First-principles data

Q: What does r²SCAN give for α-FeSi2 (+2% uniaxial strain along [001])?
A: The lowest optical phonon frequency at Γ (imaginary shown as negative) is 237.5 1/cm.